DFT results

## tetragonal intermetallic BaMgGaSn$_2$ [No. 119]
GGA-PBEsol results
density of states N(E) averaged over approximately E$_F$ ± 0.2 eV: 0.438 states/eV per atom
polycrystalline shear modulus in the Voigt-Reuss-Hill approximation: 10.40 GPa
VRH Young's modulus: 28.78 GPa
elastic stiffness c11: 53.85 GPa
elastic stiffness c12: 32.11 GPa
elastic stiffness c13: 35.98 GPa

## Sc4SiSe3 [I4/mmm], -1% uniaxial strain along [100]
r²SCAN results
remark: without LO-TO splitting
ω$_{max}$(Γ): 366 cm^-1

## tetragonal intermetallic W$_2$RhCo [No. 139]
r²SCAN results
ρ$_{0λ}$ within the basal plane: 7.704 10⁻¹⁶ Ω m²
ρλ along the c-axis: 8.982 10⁻¹⁶ Ω m²

## orthorhombic scandium yttrium nitride (Sc$_2$YN$_3$) [No. 63], in the unit cell of Sc$_2$InN$_3$
r²SCAN results
⟨d$_{NN}$⟩: 2.211 Å
average distance from the Y site to its 6 nearest neighbors: 2.307 Å

## Ge2S3Te [P3m1]
BEEF-vdW results
calculated electronic band gap: 0.00 eV

## triclinic Ga$_4$In$_2$N$_2$Sb$_3$As [No. 1]
PET-OMAD-S (machine-learned potential) results
bulk modulus: 69 GPa

## MoWSe3Te [P3m1]
OFR2 results
remark: doubtful: it includes the strain energy of another functional's geometry
ΔE$_f$: -0.54 eV/atom

## ZrSn2Se6 [P-3m1], on the lattice of ZrPt2Se6
rVV10 results
remark: without LO-TO splitting
ω$_{max}$(Γ): 249 cm^-1

## macedonite (PTO), under biaxial strain of +2% in the (110) plane
HLE17 results
calculated electronic band gap: 1.98 eV

## trigonal Ba$_3$OS$_2$ [No. 164], uniaxially strained by +0.8% along [1$\bar{1}$00]
r²SCAN results
E$_{strained}$ − E$_{unstrained}$: 0.259 meV per atom
uniaxial stress (+ tensile, − compressive): 0.361 GPa

## Al1 O3 Ti1 [R-3], +1% biaxial strain in the (0001) plane
PBEsol+SOC results
magnetization M: 0.20 μB per atom

## hexagonal sodium silver gold oxide (Na$_6$AgAuO$_2$) [No. 187]
LAK results
remark: doubtful: it includes the strain energy of another functional's geometry
ΔE$_f$: -0.83 eV/atom